Computed values

## orthorhombic BaCl2 (Pnma), (001) surface, 18.7 Å film
PBE+D3 results
ionisation energy: 6.61 eV

## GaAlO3 (R3c), (11-20)-oriented surface, 7.3 Å slab
PBE+D3(BJ) results
ionisation energy: 6.96 eV

## ordered In0.375Ga0.625Se (Cm), 2D sheet, 2-layer stack
PBE+D3(BJ) results
remark: doubtful
ionisation energy: 5.49 eV

## SnSeS (P1), sheet, 1 layer
PBE+D3(BJ) results
remark: doubtful
ionisation energy: 6.33 eV

## ordered MoS1.5Se0.5 (Cm), 2D sheet, 4-layer stack
DFT (LDA) results
remark: doubtful
ionisation energy: 5.89 eV

## ordered Mg0.2Zn0.8S (Imm2), (100)-oriented surface, 3.8 Å slab
DFT (LDA) results
ionisation energy: 6.50 eV

## InGaS3 (R32), (10-10)-oriented surface, 7.4 Å slab
vdW-DF-cx results
ionisation energy: 6.19 eV

## SiO2, (110) film, about 12 Å thick
DFT-PBE results
ionisation energy: 8.09 eV

## InGaAsSb (P3m1), (11-20) surface, 8.6 Å film
vdW-DF-cx results
ionisation energy: 4.84 eV

## ordered Ge0.75Si0.25 (P3m1), (11-20)-oriented surface, 7.9 Å film with H-terminated surfaces
DFT-PBE results
ionisation energy: 4.77 eV

## HfO2 (P-3m1), sheet, 3 layers
DFT (LDA) results
ionisation energy: 8.15 eV

## PbCdTe2 (R3m), 2D sheet, 2-layer stack
r2SCAN+D3(BJ) results
remark: doubtful
ionisation energy: 5.32 eV

## In2GaP3 (I-4m2), (100)-oriented surface, 8.1 Å slab
DFT-r2SCAN results
ionisation energy: 5.43 eV

## B2CSe (R3m), 2D sheet, 3-layer stack
DFT-PBE results
ionisation energy: 3.84 eV

## BiTaTe4 (Pmn21), (100) surface, 3.9 Å film
DFT-PBEsol results
ionisation energy: 5.52 eV

## SnPtSe4 (C2/m), sheet, 2 layers
DFT-HSE06 results
ionisation energy: 5.96 eV

## CdHg2ZnS4 (Cm), (010)-oriented surface, 10.3 Å slab
DFT-PBE results
ionisation energy: 5.79 eV

## antimony tritelluride (Sb2Te3) (R-3m), 2D sheet, 1 ML
DFT (LDA) results
ionisation energy: 5.11 eV

## ordered InP0.5Sb0.5 (R3m), (11-20)-oriented surface, 6.6 Å slab
DFT-PBEsol results
ionisation energy: 4.86 eV

## Ga2NP (P3m1), (11-20) surface, 3.5 Å film
DFT-PBEsol results
ionisation energy: 5.50 eV

## indium gallium zinc oxide (InGaZnO4) (R3m), (11-20)-oriented surface, 5.0 Å slab
AM05 results
ionisation energy: 5.65 eV

## SnGeS2 (Pmc21), sheet, 4 layers
DFT (LDA) results
remark: doubtful
ionisation energy: 3.91 eV

## In2Ga2As3Sb (Cm), (010)-oriented surface, 10.6 Å slab
DFT-PBEsol results
ionisation energy: 4.79 eV

## TaNbO5 (Cm), (010)-oriented surface, 3.8 Å slab
vdW-DF-C09 results
ionisation energy: 6.55 eV